Calculated properties

Q: What does r2SCAN give for orthorhombic barium nickel neptunium sulfide BaNiNpS3 in No. 63?
A: The avg. Bader charge (Ba) is 1.46 e, the avg. Bader charge (Ni) is 0.27 e, the avg. Bader charge (Np) is 1.88 e and the avg. Bader charge (S) is -1.20 e.

Task: estimate the r2SCAN result for CaAlF5 in P21/c.
Answer: slope of Eg versus pressure 90.0 meV/GPa, calculated ∂Eg/∂(ln V) -6.12 eV, calculated volume deformation potential of the minimum direct band gap -6.12 eV and bulk modulus B 68.0 GPa

Task: estimate the r2SCAN result for tetragonal barium iridium gallium silicide BaIr2GaSi in No. 129.
Answer: density of states at the Fermi level 0.33 per eV per atom

Q: What does r2SCAN+U+rVV10 give for RbPbCo2Cl8 in R-3?
A: The mean atomic volume is 27 Å³ per atom.

Task: estimate the r2SCAN result for Rh2PtGa2 in P-3m1.
Answer: shortest Rh–Ga distance 2.46 Å and shortest Pt–Ga distance 2.60 Å

Task: estimate the r2SCAN shifted to the HSE06 gap result for LiCuIn2S4 in I-4.
Answer: calculated energy difference ΔE (absorption onset minus band gap) 0.02 eV, absorption threshold for vertical transitions at α = 10 μm⁻¹ 3.09 eV, direct absorption coefficient at 589 nm 2.8 per μm and photovoltaic efficiency limit of a 0.5 μm film from direct optical transitions 21.9 %

Q: What does HSE06 give for orthorhombic silver vanadium oxide Ag3VO4 in No. 31?
A: The calculated band gap is 2.3 eV.

Task: estimate the r2SCAN result for cubic Hf-Mo-Fe compound HfMoFe4 in No. 216.
Answer: density of states at the Fermi level 0.82 per eV per atom